Relaxed structures from a DFT study of Sb on As's site at the Ga core of the 90° Shockley partial in GaAs (F-43m)

They can include metastable forms and reference structures, such as a clean host or a free molecule. Learned potentials proposed many of the starting structures, and made any amorphous part.

The defect in the dipole's cell (As287Ga288Sb, charge -2), relaxed in r2SCAN:
576
Lattice="19.6274 -19.6999 0.0151 21.968 19.6999 -0.0305 0 0 16.0337" pbc="T T T"
Ga 22.715 -15.991 0.011
As 22.619 -13.534 0.01
Ga 17.995 -12.712 0.01
Ga 24.9 -12.668 0.004
As 10.979 -10.26 0.016
As 17.968 -10.25 0.01
As 24.877 -10.226 0.006
Ga 20.288 -9.43 0.011
As 20.329 -6.972 0.015
As 27.203 -6.977 0.011
Ga 29.511 -6.187 0.026
Ga 8.593 -6.119 0.012
Ga 15.706 -6.14 0.008
Ga 22.648 -6.143 0.015
As 22.779 -3.685 0.019
As 29.561 -3.737 0.023
Ga 3.805 -2.863 0.011
Ga 18.219 -2.867 0.003
Ga 25.107 -2.857 0.023
As 18.54 -0.42 0.021
Ga 1.109 0.417 0.019
Ga 7.891 0.417 0.05
Ga 20.867 0.42 0.018
As 35.44 2.814 -0.013
As 21.145 2.871 0.014
As 14.348 3.001 0
Ga 23.481 3.701 0.017
Ga 16.633 3.751 0.012
As 30.599 6.103 0.011
As 16.705 6.185 0.01
As 23.583 6.16 0.009
Ga 32.937 6.949 -0.01
Ga 19 6.992 0.005
Ga 25.916 6.969 0.012
As 12.128 9.42 -0.005
As 19.02 9.438 0.001
As 25.945 9.433 0.001
Ga 14.435 10.188 0.008
Ga 21.318 10.265 -0.005
Ga 28.27 10.256 0.006
As 14.415 12.614 0.026
As 21.279 12.719 -0.015
As 28.244 12.723 -0.009
Ga 23.581 13.545 -0.015
As 23.471 16 -0.027
As 3.451 -0.411 0.077
Ga 30.593 3.615 0.053
Ga 31.879 -3.025 0.151
Ga 13.876 0.617 0.286
As 32.443 -0.637 0.554
Ga 11.632 0.605 1.319
As 34.708 -0.624 1.734
Sb 12.243 -3.549 1.838
Ga 12.174 -6.173 1.943
As 10.96 2.934 1.901
As 16.976 -16.822 2.005
Ga 19.277 -15.986 2.013
As 19.167 -13.532 2.012
As 26.041 -13.494 1.993
Ga 14.469 -12.749 2.012
Ga 21.472 -12.708 2.012
As 14.467 -10.267 2.008
As 21.442 -10.253 2.012
As 28.301 -10.244 1.996
Ga 30.608 -9.483 2.01
Ga 9.802 -9.415 2.027
Ga 16.8 -9.434 2.017
Ga 23.744 -9.416 2.015
As 30.598 -7.06 2.025
As 16.846 -6.965 2.024
As 23.781 -6.965 2.017
As 9.807 -6.929 2.016
Ga 19.185 -6.146 2.021
Ga 26.088 -6.142 2.017
As 5.021 -3.667 2.024
As 19.32 -3.687 2.03
As 26.205 -3.69 2.026
Ga 35.123 -3.033 1.971
Ga 21.662 -2.853 2.024
Ga 14.808 -2.764 1.992
As 21.996 -0.407 2.016
As 28.854 -0.438 2.032
Ga 17.515 0.432 2.049
Ga 24.374 0.415 1.999
Ga 39.276 0.423 1.965
As 4.232 2.877 1.999
As 17.722 2.883 2.015
As 24.647 2.868 2.009
Ga 27.028 3.649 2.029
Ga 34.149 3.571 1.99
Ga 20.026 3.706 2.018
Ga 6.483 3.766 1.963
Ga 13.203 3.824 1.977
As 27.088 6.125 2.008
As 34.105 6.074 1.986
As 13.264 6.242 2.007
As 20.129 6.16 2.009
Ga 29.435 6.924 2.034
Ga 8.698 7.026 1.951
Ga 15.571 6.986 2.015
Ga 22.439 6.987 2.012
As 15.578 9.418 2.021
As 22.472 9.446 2.002
As 29.452 9.413 2.008
Ga 17.866 10.242 2.004
Ga 24.787 10.271 2.002
As 17.829 12.688 1.994
As 24.76 12.733 1.993
Ga 20.112 13.524 1.989
Ga 27.078 13.571 1.998
As 20.004 15.976 1.971
Ga 22.281 16.817 1.974
As 21.964 19.274 1.98
Ga 32.905 -6.339 2.064
As 32.903 -3.937 2.131
Ga 28.526 -2.888 2.052
Ga 7.338 -2.78 2.061
As 15.23 -0.358 2.076
Ga 4.648 0.428 2.066
As 31.721 2.795 2.088
As 7.034 -0.327 2.202
Ga 31.187 0.393 2.329
As 11.738 -0.337 3.665
As 38.095 -0.431 3.912
Ga 35.701 0.392 3.854
Ga 9.849 3.814 3.927
As 9.841 6.244 3.946
As 20.436 -16.822 4.016
Ga 22.726 -15.988 4.022
As 15.672 -13.553 4.012
As 22.618 -13.536 4.017
Ga 17.992 -12.721 4.015
Ga 24.907 -12.704 4.012
As 10.979 -10.272 4.024
As 17.971 -10.26 4.016
As 24.87 -10.258 4.015
Ga 13.307 -9.411 4.015
Ga 20.29 -9.436 4.017
Ga 27.165 -9.444 4.006
As 20.334 -6.979 4.019
As 27.172 -7.01 4.021
As 13.33 -6.928 3.999
Ga 29.47 -6.237 4.026
Ga 15.683 -6.112 4.023
Ga 22.651 -6.14 4.021
Ga 8.67 -6.006 4.03
As 36.236 -3.768 4.01
As 22.784 -3.688 4.022
As 8.664 -3.491 4.05
Ga 3.779 -2.875 4.016
Ga 18.185 -2.851 4.04
Ga 25.107 -2.854 4.035
Ga 11.119 -2.711 4.018
As 3.444 -0.419 4.016
As 25.431 -0.413 4.03
Ga 1.126 0.422 3.993
Ga 20.867 0.419 4.038
As 35.404 2.842 3.981
As 14.278 2.876 3.966
As 21.157 2.871 4.016
As 7.566 3.007 3.991
Ga 16.577 3.685 4.012
Ga 23.496 3.695 4.016
Ga 37.737 3.685 3.973
As 16.679 6.139 4.017
As 23.597 6.161 4.009
Ga 32.935 6.932 4.002
Ga 12.132 7.028 4.008
Ga 18.98 6.962 4.012
Ga 25.93 6.981 4.009
As 19.009 9.414 4.005
As 12.126 9.453 4.013
As 25.968 9.454 4.001
Ga 14.438 10.201 4.035
Ga 21.307 10.25 4.005
Ga 28.3 10.294 4.006
As 21.27 12.706 3.994
As 28.303 12.782 3.996
Ga 16.682 13.486 4.004
Ga 23.57 13.532 3.993
As 23.453 15.987 3.981
Ga 18.849 16.817 3.968
As 29.521 -3.825 4.053
As 15.811 -3.643 4.054
Ga 31.804 -3.021 4.107
As 18.521 -0.405 4.089
Ga 27.801 0.344 4.124
Ga 14.046 0.403 4.062
As 28.162 2.814 4.053
Ga 30.571 3.583 4.112
As 30.598 6.08 4.059
As 14.418 12.624 4.059
Ga 8.069 0.619 4.295
As 31.453 -0.684 4.426
Ga 10.301 0.632 5.349
As 34.854 -0.476 5.936
Ga 39.255 0.412 5.929
As 10.931 2.95 5.917
As 16.954 -16.83 6.011
Ga 19.263 -15.998 6.018
As 19.159 -13.541 6.021
As 26.041 -13.493 6.029
Ga 14.498 -12.723 6.018
Ga 21.466 -12.716 6.022
As 14.484 -10.255 6.012
As 21.434 -10.26 6.023
As 28.308 -10.245 6.007
Ga 30.608 -9.459 6.03
Ga 9.814 -9.401 6.027
Ga 16.811 -9.429 6.018
Ga 23.736 -9.422 6.016
As 16.852 -6.968 6.015
As 23.768 -6.974 6.026
As 30.602 -7.033 6.036
As 9.824 -6.906 6.03
Ga 19.187 -6.154 6.021
Ga 12.168 -6.055 6.01
Ga 26.074 -6.149 6.025
As 4.984 -3.702 6.017
As 19.329 -3.701 6.027
As 26.182 -3.708 6.041
As 12.225 -3.563 6.042
Ga 21.662 -2.864 6.025
Ga 35.085 -2.935 6.003
Ga 7.28 -2.811 6.025
Ga 28.465 -2.819 6.022
As 21.97 -0.417 6.029
Ga 24.292 0.424 6.018
As 4.23 2.883 6.013
As 17.693 2.864 6.021
As 24.625 2.874 6.026
Ga 13.227 3.723 5.979
Ga 20.014 3.683 6.016
Ga 26.993 3.69 6.032
Ga 34.204 3.658 6.023
Ga 6.493 3.766 6.021
As 20.122 6.144 6.015
As 34.146 6.13 6.004
As 13.253 6.171 5.997
As 27.075 6.157 6.021
Ga 8.705 7.018 5.967
Ga 15.554 6.962 6.021
Ga 22.437 6.971 6.012
Ga 29.422 6.957 6.038
As 15.574 9.401 6.035
As 22.468 9.431 6.007
As 29.456 9.441 6.017
Ga 17.867 10.224 6.009
Ga 24.783 10.254 6.005
As 17.836 12.669 5.999
As 24.748 12.713 5.995
Ga 20.113 13.529 5.995
Ga 27.063 13.544 5.995
As 20.007 15.986 5.978
Ga 22.286 16.826 5.984
As 21.984 19.286 5.967
Ga 32.9 -6.269 6.075
As 32.873 -3.848 6.121
Ga 14.642 -2.775 6.065
As 28.989 -0.457 6.082
As 6.747 -0.397 6.096
Ga 4.469 0.419 6.054
Ga 17.321 0.419 6.083
As 31.887 2.774 6.116
As 14.926 -0.327 6.209
Ga 32.559 0.37 6.268
As 10.194 -0.381 7.647
Ga 10.81 -2.771 7.933
Ga 27.651 0.36 7.903
Ga 35.952 0.385 7.899
Ga 9.864 3.79 7.936
As 20.428 -16.824 8.024
Ga 22.717 -15.992 8.026
As 15.677 -13.541 8.026
As 22.621 -13.534 8.025
Ga 17.995 -12.714 8.028
Ga 24.901 -12.668 8.019
As 10.974 -10.266 8.034
As 17.965 -10.254 8.027
As 24.876 -10.227 8.021
Ga 13.306 -9.426 8.013
Ga 20.284 -9.436 8.028
Ga 27.179 -9.42 8.009
As 20.317 -6.981 8.033
As 27.2 -6.979 8.024
As 13.349 -6.95 7.991
Ga 22.632 -6.152 8.029
Ga 29.504 -6.181 8.036
Ga 8.592 -6.114 8.034
Ga 15.698 -6.143 8.021
As 36.234 -3.794 7.989
As 8.497 -3.656 8.036
As 15.828 -3.686 8.02
As 22.748 -3.701 8.04
As 29.545 -3.739 8.028
Ga 3.801 -2.865 8.031
Ga 18.19 -2.872 8.028
Ga 25.059 -2.86 8.026
As 18.522 -0.427 8.03
As 38.247 -0.44 7.976
Ga 1.115 0.417 8.035
Ga 20.843 0.418 8.018
As 28.126 2.817 8.029
As 35.439 2.818 8.008
As 7.624 2.887 8.002
As 21.139 2.867 8.026
As 14.355 3.003 8.016
Ga 16.64 3.748 8.025
Ga 23.476 3.697 8.026
Ga 37.745 3.701 7.999
As 30.589 6.069 8.031
As 9.835 6.221 7.969
As 16.709 6.183 8.026
As 23.582 6.157 8.022
Ga 32.922 6.936 8.005
Ga 12.135 6.992 7.997
Ga 19.004 6.988 8.02
Ga 25.914 6.974 8.025
As 12.13 9.421 8.004
As 19.023 9.435 8.017
As 25.945 9.437 8.016
Ga 14.429 10.211 8.037
Ga 21.32 10.261 8.01
Ga 28.273 10.256 8.022
As 21.28 12.716 8
As 28.245 12.723 8.007
Ga 16.686 13.469 7.998
Ga 23.581 13.542 8
As 23.47 15.997 7.99
Ga 18.851 16.796 7.989
As 3.452 -0.412 8.093
As 25.309 -0.418 8.053
Ga 7.904 0.405 8.077
Ga 30.539 3.561 8.071
As 14.404 12.645 8.066
Ga 31.849 -3.01 8.174
Ga 13.88 0.621 8.296
As 32.365 -0.619 8.607
Ga 11.636 0.617 9.329
As 34.673 -0.603 9.73
As 12.24 -3.57 9.87
As 10.962 2.94 9.918
As 16.983 -16.822 10.019
Ga 19.281 -15.986 10.029
As 19.168 -13.533 10.028
As 26.041 -13.496 10.008
Ga 14.46 -12.756 10.027
Ga 21.472 -12.712 10.028
As 14.46 -10.271 10.024
As 21.438 -10.258 10.028
As 28.302 -10.244 10.01
Ga 30.615 -9.495 10.021
Ga 9.813 -9.395 10.041
Ga 16.794 -9.438 10.033
Ga 23.74 -9.424 10.029
As 30.605 -7.073 10.024
As 16.832 -6.969 10.042
As 23.768 -6.976 10.03
As 9.825 -6.9 10.032
Ga 19.169 -6.156 10.038
Ga 26.074 -6.159 10.025
Ga 12.175 -6.054 9.962
As 5.021 -3.668 10.04
As 26.163 -3.709 10.025
Ga 35.098 -3.01 9.994
Ga 21.628 -2.861 10.04
Ga 28.469 -2.907 10.029
Ga 14.684 -2.809 10.005
As 28.689 -0.45 9.963
Ga 24.213 0.434 10.035
Ga 39.299 0.427 9.984
As 4.233 2.876 10.015
As 17.713 2.863 10.03
As 24.614 2.875 10.036
Ga 34.135 3.554 10.006
Ga 20.018 3.693 10.034
Ga 26.996 3.677 10.031
Ga 6.484 3.764 9.977
Ga 13.207 3.824 9.993
As 20.127 6.15 10.026
As 27.076 6.147 10.033
As 34.091 6.062 10.002
As 13.266 6.242 10.023
Ga 29.432 6.929 10.042
Ga 8.697 7.029 9.967
Ga 15.574 6.982 10.029
Ga 22.437 6.982 10.026
As 15.581 9.416 10.035
As 22.472 9.442 10.018
As 29.461 9.423 10.024
Ga 17.87 10.239 10.021
Ga 24.786 10.27 10.018
As 17.834 12.684 10.012
As 24.76 12.732 10.009
Ga 20.117 13.52 10.006
Ga 27.077 13.57 10.014
As 20.009 15.971 9.99
Ga 22.283 16.814 9.991
As 21.978 19.271 10
Ga 32.89 -6.29 10.109
As 19.292 -3.697 10.05
Ga 7.34 -2.789 10.081
As 15.2 -0.399 10.088
As 21.886 -0.41 10.06
Ga 4.646 0.428 10.082
Ga 17.492 0.407 10.063
As 31.686 2.748 10.119
As 32.852 -3.864 10.198
As 7.027 -0.334 10.219
Ga 30.966 0.367 10.353
As 11.747 -0.357 11.654
Ga 35.712 0.399 11.841
Ga 11.189 -2.75 11.916
As 38.101 -0.431 11.917
Ga 9.848 3.819 11.942
As 20.436 -16.823 12.032
Ga 22.725 -15.99 12.037
As 15.674 -13.554 12.023
As 22.615 -13.54 12.033
Ga 17.993 -12.721 12.029
Ga 24.905 -12.712 12.027
As 10.977 -10.269 12.039
As 17.969 -10.262 12.03
As 24.863 -10.268 12.03
Ga 27.158 -9.465 12.022
Ga 13.299 -9.396 12.02
Ga 20.288 -9.44 12.031
As 20.326 -6.984 12.034
As 27.156 -7.036 12.03
As 13.318 -6.904 12.002
Ga 29.467 -6.323 12.028
Ga 15.674 -6.112 12.044
Ga 22.641 -6.15 12.033
Ga 8.668 -5.999 12.041
As 29.451 -3.913 12.016
As 36.236 -3.763 12.015
As 22.763 -3.697 12.033
As 8.692 -3.491 12.047
Ga 3.775 -2.876 12.027
Ga 25.078 -2.868 12.027
As 3.445 -0.42 12.033
As 25.325 -0.416 12.029
Ga 1.131 0.423 12.012
Ga 27.639 0.389 11.963
As 35.412 2.845 11.989
As 14.279 2.871 11.982
As 21.142 2.872 12.043
As 7.565 3.01 12.007
Ga 16.578 3.677 12.028
Ga 23.477 3.708 12.036
Ga 37.745 3.687 11.982
As 16.681 6.13 12.029
As 9.84 6.248 11.962
As 23.59 6.17 12.032
Ga 32.933 6.933 12.016
Ga 12.134 7.025 12.025
Ga 18.98 6.956 12.028
Ga 25.922 6.994 12.03
As 12.127 9.449 12.028
As 19.011 9.409 12.021
As 25.966 9.463 12.022
Ga 14.439 10.196 12.044
Ga 21.308 10.246 12.021
Ga 28.3 10.298 12.02
As 21.273 12.701 12.011
As 28.304 12.785 12.011
Ga 16.687 13.488 12.018
Ga 23.572 13.53 12.01
As 23.453 15.984 11.996
Ga 18.852 16.817 11.981
As 15.769 -3.646 12.06
Ga 18.153 -2.853 12.053
As 18.483 -0.408 12.125
Ga 14.045 0.397 12.076
Ga 20.82 0.422 12.089
As 28.136 2.824 12.054
Ga 30.562 3.591 12.122
As 30.59 6.086 12.074
As 14.424 12.621 12.069
Ga 31.669 -3.047 12.204
Ga 8.062 0.621 12.3
As 31.144 -0.643 12.687
Ga 10.299 0.625 13.333
As 28.881 -0.611 13.813
As 34.811 -0.474 13.893
Ga 39.253 0.415 13.939
As 10.933 2.942 13.921
As 16.956 -16.829 14.024
Ga 19.265 -15.998 14.033
As 19.157 -13.541 14.038
As 26.039 -13.493 14.046
Ga 14.505 -12.72 14.026
Ga 21.464 -12.719 14.039
As 14.488 -10.254 14.011
As 21.43 -10.263 14.039
As 28.306 -10.25 14.026
Ga 9.814 -9.4 14.043
Ga 16.814 -9.427 14.033
Ga 23.732 -9.433 14.033
As 16.854 -6.966 14.032
As 23.759 -6.985 14.039
As 9.822 -6.906 14.042
Ga 19.19 -6.152 14.038
Ga 26.066 -6.186 14.038
Ga 12.166 -6.057 14.025
As 4.98 -3.701 14.022
As 19.334 -3.698 14.031
As 26.135 -3.742 14.042
As 12.213 -3.566 13.999
Ga 28.441 -3.013 14.011
Ga 21.668 -2.861 14.042
Ga 35.08 -2.937 14
Ga 7.276 -2.81 14.018
As 4.227 2.882 14.03
As 17.688 2.863 14.044
As 24.618 2.883 14.044
Ga 13.226 3.721 13.994
Ga 20.008 3.687 14.042
Ga 26.981 3.691 14.035
Ga 34.226 3.671 14.034
Ga 6.489 3.769 14.036
As 20.119 6.147 14.037
As 34.151 6.14 14.017
As 13.252 6.169 14.014
As 27.075 6.158 14.037
Ga 8.705 7.014 13.986
Ga 15.555 6.952 14.032
Ga 22.432 6.976 14.035
As 15.578 9.389 14.04
As 22.466 9.434 14.027
As 29.453 9.447 14.032
Ga 17.868 10.221 14.022
Ga 24.781 10.257 14.026
As 17.84 12.667 14.01
As 24.748 12.716 14.015
Ga 20.117 13.528 14.01
Ga 27.063 13.544 14.01
As 20.012 15.985 13.989
Ga 22.289 16.826 13.998
As 21.982 19.286 13.98
Ga 30.61 -9.472 14.05
As 30.602 -7.046 14.056
Ga 32.902 -6.292 14.08
As 32.871 -3.865 14.129
Ga 14.632 -2.779 14.087
As 6.743 -0.395 14.104
As 21.98 -0.413 14.061
Ga 4.467 0.42 14.069
Ga 17.306 0.419 14.12
Ga 24.305 0.435 14.056
As 31.903 2.806 14.126
Ga 29.42 6.968 14.052
As 14.913 -0.33 14.233
Ga 32.554 0.408 14.356
As 10.18 -0.342 15.637
Ga 10.736 -2.727 15.83
Ga 35.917 0.368 15.897
Ga 9.865 3.779 15.947
As 20.426 -16.824 16.042
As 15.677 -13.54 16.039
Ga 13.32 -9.443 16.016
Ga 27.181 -9.42 16.029
As 13.364 -6.978 15.99
As 36.239 -3.794 15.985
As 8.464 -3.658 16.031
As 15.866 -3.681 16.023
As 25.514 -0.416 15.993
As 38.228 -0.438 15.974
Ga 27.92 0.403 16.001
As 7.618 2.894 16.016
As 28.188 2.852 16.014
Ga 37.746 3.699 16.012
As 9.835 6.213 15.985
Ga 12.132 6.991 16.016
Ga 16.688 13.465 16.007
Ga 18.855 16.799 15.994
